{"formula": "α-quartz SiO2(0001), bare and siloxane-reconstructed", "case": "band of the symmetric Si-C stretch of CH3 bonded to Si (mixed with the motion of the slab's own bonds; one mode per cell) at the reacting site after the step SiMe3(NMe2) → SiMe3* + NMe2*, lateral cell size 1.4 nm²", "xc": "rev-vdW-DF2", "remark": "not checked against measurements; the product may have lower forms; less sure, as it couples to atoms that were held", "IR intensity per cell with the field normal to the surface [km/mol]": 8.8}